Mg<sub>2</sub>Cd<sub>3</sub>HgSe<sub>6</sub> (P3m1, no. 156) / DFT-LDA / effective mass of electrons: 0.05 m0
RaSrMgMoO<sub>6</sub> (F-43m, no. 216) / DFT (r2SCAN) / effective mass of electrons: 1.12 m0
SrPb<sub>3</sub>O<sub>4</sub> (I4mm, no. 107) / SCAN / effective mass of electrons: 0.43 m0
GaNbO<sub>4</sub> (gallium niobate) (I-4, no. 82) / DFT (PBEsol) (remark: doubtful) / effective mass of electrons: 0.88 m0